Computed values

When SrIrZnSn (R3m) is calculated with DFT-r2SCAN, the volume is 24.1 Å³ per atom.

We ran DFT-r2SCAN on Ta₂VMn₃ (P4/mmm) and found that its volume is 13.3 Å³ per atom.

When CaP4O11 (Cmce) is calculated with DFT-r2SCAN, the volume is 15.4 Å³ per atom.

We ran r2SCAN+rVV10 on C₁₄H₁₂F₂N₄O₄ (Cc) and found that its volume is 9.7 Å³ per atom.